Within ωB97X-D3(BJ) (ωB97X-V for some structures), the gas-phase reaction MoOF4 + cyclo[OSiH2OSiH2OSiH2] → MoO(OSiH2OSiH2OSiH2F)F3 (second reactant: a molecular model of a siloxane ring of three Si; surface modeled: silica) is found to have a singlet TS entropy relative to isolated reactants (T = 298 K, p = 1 bar) of -170.4 J/(mol K) and a zero-point vibrational energy contribution to the enthalpy of activation from separated reactants along the singlet path of 2.7 kJ/mol.

Within transition-state theory on r2SCAN+rVV10, the reaction O-[C3H9Si]* + MoOF4 → O-MoOF3* + [C3H9Si]F at a full inhibitor layer of (dimethylamino)trimethylsilane (bound by SiMe3(NMe2) + H* → SiC3H9* + C2H7N; 2.8 per nm²), less one molecule per cell, on amorphous SiO<sub>2</sub> with 4.1 OH per 100 Å² of surface (10 Pa gas pressure, 1.45 nm² cell) (remark: not checked against measurements; one patch of a glass that a learned potential made; the slab has a lower form; with estimated vibrations) is found to have a log10 of the net rate per site in s⁻¹ at 250 °C, ignoring competing reactions of -7.3, a log10 of the net rate per site in s⁻¹ at 400 °C, ignoring competing reactions of -5.7 and a log10 of the net rate per site in s⁻¹ at 550 °C, ignoring competing reactions of -4.6.

the reaction Co(CO)3(NO)(g) + 6 SiH2Cl2(g) → CoSi2(s) + 4 SiHCl3(g) + 3 CO(g) + 4 H2(g) + NO(g) was studied in rev-vdW-DF2 (remark: this method missed its lab check, putting depositions too far uphill), where its ZPE-uncorrected reaction energy (electronic energies only) equals 1.94 eV, its Δ<sub>r</sub>G at 200 °C, p<sub>i</sub> = 1 bar for every gas equals -1.07 eV, its Δ<sub>r</sub>G at 300 °C, p<sub>i</sub> = 1 bar for every gas equals -1.62 eV and its Δ<sub>r</sub>G at 400 °C, p<sub>i</sub> = 1 bar for every gas equals -2.17 eV.

the gas-phase dissociative ionization e⁻ + AlHMe2 → AlHMe + CH3⁺ + 2 e⁻ was studied in PBE0-D3(BJ)//ωB97X-D3(BJ) (remark: not checked against measurements), where its thermochemical onset at 0 K equals 13.37 eV.

Within ωB97X-D3(BJ), gaseous SiMe2(NEtMe)⁺ (singlet, cation of: (ethylmethylamido)dimethylsilicon) is found to have a Si–C distance (center to ligand) of 1.832 angstrom, a R_Si–N of 1.649 angstrom, a carbon–silicon–carbon angle of 122 deg and a bond angle ∠(C–Si–N) of 119 deg.

An O atom (in C2H4O2; bonded to H and C) of reacted acetic acid (inserted into a surface Si-Si bond) on Si(100)-(2×1):F with F–Si–Si–F dimers (surface coverage 0.85 nm⁻²) was studied in PBEsol ΔSCF on r2SCAN+rVV10 geometries (remark: other products may be lower), where its O 1s XPS peak position on a binding-energy scale zeroed at the adsorbate-free surface's vacuum level and calibrated with one measured line equals 539.13 eV.

An In atom (with a share of the trapped electrons; neighbours O at 2.19, 2.22, 2.25 and 2.42 Å; nearest metal In at 2.93 Å; 1.65 Å from the defect) at an O vacancy (charge 0; the missing O was bonded to 2 In and 1 Zn; nearest metals In at 1.6 Å, In at 1.7 Å, Zn at 2.2 Å, Ga at 3.2 Å and Zn at 3.3 Å) in low-density non-crystalline InGaZnO<sub>4</sub> (mass density 5.24 g/cm³) was studied in r2SCAN ΔSCF (remark: not checked against measurements; a learned potential made the glass), where its core-electron binding energy shift ΔCEBE of In 3d from the In mean in the defect-free film equals 0.08 eV.

An O atom (bonded to 2 W at 2.10 to 2.23 Å and 2 Hf at 2.19 to 2.40 Å; 1.6 Å into the orthorhombic Hf0.5Zr0.5O2 from the electrode's outer plane that the polarization points away from) in a stack of W(001)/o-Hf<sub>0.5</sub>Zr<sub>0.5</sub>O<sub>2</sub>/W(001) capacitor with an excess of 6.0 O/nm² was studied in r2SCAN ΔSCF (remark: atoms' shifts narrowly missed their lab check; one small model of the interface; the stack has a lower, rebuilt form; the shift's zero is unsure by a few tenths of an eV), where its O 1s core-level shift relative to the mean binding energy in orthorhombic Hf<sub>0.5</sub>Zr<sub>0.5</sub>O<sub>2</sub> 3 to 5.5 Å from the metal equals -0.54 eV.

Within DFT (LDA), a 4-layer stack of WSi2N4 in AbBcBbA BcCaCcB AbBcBbA BcCaCcB stacking (stacking order: bottom → top, anions: uppercase) (remark: not checked against measurements) is found to have an interplanar spacing across the van der Waals gap between layers 1 and 2 from the bottom of 2.999 angstrom, an interplanar spacing across the van der Waals gap between layers 2 and 3 from the bottom of 2.997 angstrom and an interplanar spacing across the van der Waals gap between layers 3 and 4 from the bottom of 2.999 angstrom.

Within LAK on r2SCAN geometries, a Ga atom (neighbours O at 1.80, 1.80 and 1.86 Å; nearest metal Ga at 3.04 Å; 1.74 Å from the defect) at an O vacancy (charge +1; the missing O was bonded to 2 In and 1 Ga; nearest metals Ga at 1.7 Å, In at 2.0 Å, In at 2.1 Å, In at 3.1 Å and Ga at 3.2 Å) in a-InGaZnO (In:Ga:Zn = 4:2:3) (remark: not checked against measurements; a learned potential made the glass; the isotropic part lacks core polarization; this form is never the stable one in HSE06) is found to have an isotropic hyperfine coupling a<sub>iso</sub> of gallium-69 of 567 MHz, a smallest-magnitude principal value of the ⁶⁹Ga hyperfine tensor of 530 MHz, a ⁶⁹Ga hyperfine coupling A<sub>yy</sub> (intermediate-magnitude principal value) of 532 MHz and a principal value of A(⁶⁹Ga) with the largest magnitude of 638 MHz.

F on O's site in amorphous In-Zn oxide (In:Zn = 2:1) (at an O site originally bonded to In at 2.04 Å, In at 2.05 Å, In at 2.11 Å, Fermi level at the conduction band minimum, against ½F2 and ½O2) was studied in HSE06 (relaxed in HSE06) (remark: a learned potential made the glass; not checked against measurements; one site in one model; the ion has left its site, so it's more like an interstitial near a neutral vacancy), where its defect formation energy E^f[X^q] for q = -1 equals 0.48 eV.

the dissociation of isolated BCl⁻ to the B⁻ + Cl limit was studied in ωB97M-V//ωB97X-D3(BJ) (remark: not checked against measurements; more diffuse functions might bind the anion more; the ion is at best metastable), where its dissociation energy (T = 0 K) equals 4.89 eV.